Simulation summary

ordered Ba0.5Sr0.5RhCoSn2 (space group Imma, no. 74) was studied in DFT-PBEsol, where its formation energy equals -0.40 eV/atom.